Calculated properties

Task: estimate the HSE06 ΔSCF result for an O atom (bonded to 1 Al at 1.76 Å and 2 Zn at 1.91 to 1.95 Å; bonded to the added Al; 5.5 Å into the amorphous InGaZnO4 from the other interface) at Al on Ga's site with added H (charge +1; 6.3 Å into the amorphous InGaZnO4 from the interface) in a stack of amorphous InGaZnO4 capped with amorphous SiO2 (model no. 2) (remark: atoms' shifts narrowly missed their lab check; one small model of the interface; includes a wider rearrangement of the stack).
Answer: XPS binding-energy shift of O 1s from the same atom's defect-free value 0.04 eV

Task: estimate the r2SCAN ΔSCF on r2SCAN+rVV10 geometries result for a surface Al atom (bonded to 3 N, and to O of the adsorbate; level with the adsorbate-free surface's top heavy atom) beside reacted AlMe2(OiPr) (split into C4H10AlO (on Al and N) and CH3 (on Al)) on clean AlN(10-10) (coverage 0.59 per nm²) (remark: its lab check passed, but had no case like this; its calibration, in a metal, may not carry over; other products may be lower).
Answer: Al 2p3/2 core ionization energy (relative to the vacuum level of the surface with no adsorbate, calibrated using one experimental peak) 77.96 eV

Q: What does DD-r2SCAN give for Tc substituting for Sn (Tc_Sn) in cassiterite (SnO2) (net spin 2 μB at charge +1 and 3 μB at charge 0) (remark: such barriers missed their lab check, and real ones can be far lower)?
A: The classical electron capture barrier at charge +1 from the configuration coordinate diagram is 0.41 eV, the ΔEb for e⁻ capture (Marcus), initial charge state +1 is 0.47 eV and the Marcus activation energy for hole capture by the defect in charge state 0 is 0.21 eV.

Q: What does HSE06 give for Pd on In's site in InAl3As4 (P-43m) (an ordered alloy)?
A: The zero-phonon line energy E_ZPL for capture of an electron by the defect with charge 0 is 1.31 eV, the Franck–Condon shift for electron capture at charge 0 is 0.18 eV, the average vibrational quantum for electron capture by a centre of charge 0 is 28 meV, the Huang–Rhys factor (lower bound) for electron capture in the 0 charge state is 6.3, the classical electron capture barrier ΔEb (initial charge 0) is 1.80 eV and the PL band maximum ħω_max for radiative capture of a CBM electron in charge state 0 is 1.13 eV.

Task: estimate the RPBE on rescaled rev-vdW-DF2 geometries result for Mo/Si-terminated tetragonal MoSi2(110) with one Si atom 2.3 Å below the surface replaced by Zr (Zr relaxes off the site) (remark: the same calculation in rev-vdW-DF2 missed its lab check on pure metals; a host atom moved far off its site).
Answer: substitution energy of Zr for Si relative to bulk Zr and bulk Si 1.45 eV and energy of the impurity at this site relative to the same kind of site 4.5 Å deep (negative means more stable here) -0.45 eV

Task: estimate the HSE06 result for a F–Ge defect pair (F_O–Ge_Zr) in m-ZrO2 (in its lowest form at each charge) (remark: not checked against measurements).
Answer: (+1/-1) CTL above the VBM 3.56 eV, pressure derivative of the (+1/-1) level position above the valence-band maximum 26 meV/GPa and pressure coefficient of the (+1/-1) transition level relative to the conduction band, as depth below the CBM -30 meV/GPa

Task: estimate the PBEsol on rescaled r2SCAN geometries result for an unsupported (0001) film with a thickness of 1.3 nm, made of hexagonal TaN (P-6m2, No. 187) (9 atomic layers, both faces Ta-terminated, with 6.7 Cl atoms/nm² adsorbed in an ordered layer on the top face, 300 K, current along [1-100]) (remark: not checked against measurements; a slightly lower magnetic state may exist; the adsorbed atoms are so close that they probably repel and overlap).
Answer: Sharvin conductance per width GSh/W at a Fermi-level offset of -0.2 eV 6.73 G₀/nm, Sharvin conductance per width GSh/W at a Fermi-level offset of -0.1 eV 5.91 G₀/nm, Sharvin conductance per width GSh/W at a Fermi-level offset of +0.1 eV 3.91 G₀/nm and Sharvin conductance per width GSh/W at a Fermi-level offset of +0.2 eV 3.49 G₀/nm

Task: estimate the LAK on r2SCAN geometries result for an O atom (bonded to 2 In and 2 Zn at 1.98 to 2.22 Å) in a-In-Zn-O (cation ratio In:Zn = 1:3) (defect-free, quenched sample 5) (remark: such values missed their lab check; a learned potential made the glass).
Answer: electric quadrupole coupling constant C_Q of the O-17 nucleus -1.64 MHz

Q: What does r2SCAN+rVV10 give for diamond(111), with one H on each top C atom, after adsorbing 2.3 H per nm² (0.88 nm² cell) (remark: a rebuilt layer, which a real surface needn't reach)?
A: The mean net atomic charge (Bader) of added H with 1 C neighbors is -0.01 e and the d(H-C), mean for added H bonded to 1 C is 1.069 angstrom.

Task: estimate the HSE06 result for a vacant oxygen site near the boundary between (11-20)-oriented ZnO and its amorphous Al2O3 overlayer (2.3 Å into the ZnO from interface 1, at a site bonded to 4 Zn) (remark: one site in one model; a metastable level; this method missed its lab check; includes rebonding).
Answer: vertical trap level above EV of ZnO, charge state +1 → 0 3.03 eV, Franck-Condon shift in the final state of the +1 → 0 charge transition 1.06 eV, vertical trap level above EV of ZnO, charge state 0 → +1 0.24 eV, Franck-Condon shift in the final state of the 0 → +1 charge transition 1.72 eV and offset ΔQ of the potential energy minima in the configuration coordinate diagram, +1/0 10.8 amu^½ Å

Task: estimate the non-spin-polarized r2SCAN+rVV10//rev-vdW-DF2 in VASP result for the reaction CHNH* → HCN* + H* on η2-CuAl(001) (remark: the same calculation in rev-vdW-DF2 missed its lab check; these minima needn't be the lowest).
Answer: intrinsic forward barrier from the minimum immediately before the transition state 1.876 eV and reverse barrier from the local minimum just after the transition state 0.662 eV

Task: estimate the optB88-vdW//rev-vdW-DF2 result for the reaction AlCpCl2* → AlCpCl* + Cl* on Al-terminated Ni2Al3(10-11) (remark: this method puts whole depositions too far uphill).
Answer: reaction energy for separately adsorbed reactants and products -0.09 eV

Q: What does ωB97M-V/SMD//B3LYP-D4 give for the rupture of the Si–N linkage upon HF2⁻ attack on Si(NH2)2(OH)–NHSiH3 (a molecular model of silicon nitride) in aqueous media (4 further explicit waters, etchant at 1 mol/L, associative path) (remark: this method missed its lab check)?
A: The free energy of the pre-reaction complex with respect to the isolated reactants at 25 °C is 12.0 kJ/mol, the Gibbs free energy change at 25 °C from the separated reactants to transition state 1 (Si-F bond-forming step) is 32.8 kJ/mol, the ΔG for forming the first intermediate, an adduct, from the separate reactants at 25 °C is -33.7 kJ/mol, the relative Gibbs energy of TS2 (hydrogen transfer, 25 °C, separated reactants as zero) is 38.8 kJ/mol, the relative free energy at 25 °C of the adduct formed as the second intermediate, with the sum of the isolated reactants set to zero is 34.1 kJ/mol and the Gibbs free energy of the third intermediate (adduct) relative to the separated reactants at 25 °C is 8.8 kJ/mol.

Task: estimate the r2SCAN molecular dynamics result for one impact of a neutral 5 eV Cl atom on Mo(110) without adsorbates (incident along the normal, on a line that passes 0.87 Å from Mo at the top and 0.84 Å from Mo 2.1 Å below the top, slab at 0 K) (remark: not checked against measurements; one trajectory, not a mean).
Answer: relaxed retained-Cl depth below the host's top atom, negative above it -2.0 angstrom and number of original slab bonds still broken between the remaining atoms after relaxation 0.00

Task: estimate the r2SCAN+rVV10 on rev-vdW-DF2 geometries result for an ordered monolayer of the amine C6H7N (R-NH2 → RNH2*, R = phenyl) on bare GaN(10-10) (remark: not checked against measurements; a small difference, which magnifies errors; at one density or more, protons moved, so the layer isn't quite the equation's product).
Answer: ΔE per added molecule (2.43 → 3.04 molecules/nm², ΔE < 0 favorable) -3.4 eV and ΔE per added molecule (3.04 → 4.06 molecules/nm², ΔE < 0 favorable) -2.0 eV

Task: estimate the G0W0@ωB97X-D3(BJ)//ωB97X-D3(BJ) result for gaseous Ti(OEt)4 (name: tetraethoxotitanium) (remark: not checked against measurements).
Answer: electron binding energy of occupied level 1, numbered downward from the highest with degenerate levels taken together 9.7 eV, electron binding energy of occupied level 2, numbered downward from the highest with degenerate levels taken together 10.0 eV, electron binding energy of occupied level 3, numbered downward from the highest with degenerate levels taken together 10.5 eV, electron binding energy of occupied level 4, numbered downward from the highest with degenerate levels taken together 11.0 eV, electron binding energy of occupied level 5, numbered downward from the highest with degenerate levels taken together 13.2 eV and electron binding energy of occupied level 6, numbered downward from the highest with degenerate levels taken together 13.5 eV